Simulation summary

| Compound | Case | Functional | Remark | Result |
|---|---|---|---|---|
| TiO2:In,W (α-PbO2 type, 2 In_Ti + 1 W_Ti per 16 f.u.) | minimum-energy configuration among those examined, symmetry P1, at zero applied stress | r2SCAN+rVV10 | not checked against measurements; the α-PbO2-type cell's phonons weren't tested | mean bond length of Ti 1.937 Å; effective coordination number of Ti 5.4; mean bond length of W 1.895 Å; effective coordination number of W 5.6; mean bond length of In 2.130 Å; effective coordination number of In 5.9 |
| perovskite SrTiO3 supercell of 8 formula units with 1 Sr replaced by Bi and another 1 by Na | minimum-energy configuration among those examined, symmetry P1, at zero applied stress | r2SCAN+rVV10 | not checked against measurements; functionals give different space groups | mean bond length of Ti 1.943 Å; shortest bond of Ti 1.849 Å; effective coordination number of Ti 5.7; largest displacement of Ti from its ideal site 0.16 Å; largest displacement of O from its ideal site 0.35 Å |
| (Ga, Sb) co-doped rutile TiO2 with 1 Ga and 1 Sb on Ti sites in 16 formula units | most favourable arrangement found, vanishing stress tensor, Fmm2 | r2SCAN+rVV10 | not checked against measurements | mean bond length of Ti 1.954 Å; shortest bond of Ti 1.880 Å; effective coordination number of Ti 6; largest displacement of Ti from its ideal site 0.10 Å; mean bond length of Sb 1.975 Å; shortest bond of Sb 1.970 Å |